- Ga6AlP5As2 (space group R3m): PET-OMat-S (machine-learned potential) isotropic shear modulus μ (Hill approximation) 45.83 GPa, Hill-averaged Young's modulus 113.3 GPa, elastic modulus C11 140.1 GPa, elastic modulus C12 41.51 GPa, elastic modulus C13 32.42 GPa, elastic modulus C33 150.7 GPa
- Mo10AlSn (space group #12): SCAN+rVV10 near-Fermi-level density of states (DOS, window half-width ≈ 0.4 eV) 0.791 states/eV per atom
- AgInTe2 (space group #115): hybrid DFT (HSE06) (remark: doubtful: it includes the strain energy of another functional's geometry) E − E(I-42d) 10.49 meV atom⁻¹
- ScInZr2C4 (space group #65): hybrid DFT (HSE06) E_f -0.1 eV/atom
- Ba2BiBr (space group #12): SevenNet-0 (machine-learned potential) average volume per atom 43 Å^3/atom
- BaZn2SiGe (space group #44): mBEEF near-Fermi-level density of states (DOS, window half-width ≈ 0.2 eV) 0.253 states/eV per atom
- Zn3CdAl2P2N8 (space group P1): DFT (r2SCAN) E_f -0.7 eV/atom
- Y2Cu2Sn (space group #65): DFT (PBEsol) lowest q = 0 optical phonon frequency ν_opt (minus sign if imaginary) 86.17 cm⁻¹, λ 0.538, electron mean free path (EMFP) at 300 K 4.116 nm
- LiMgGaO3 (space group #44): DFT (PBEsol) average volume per atom 9 Å^3/atom
- Cd2SiS4 (space group #121), ε = +3% along [100], all other strain components zero: hybrid DFT (HSE06) calculated minimum direct band gap 3.462 eV
- SrCaMgP2 (space group #36): DFT-LDA hole effective mass (harmonic mean over directions) 0.411 m_0
- Si3C (space group #44), (001) plane strained biaxially by -4.5%: DFT (PBEsol) average volume per atom 14 Å^3/atom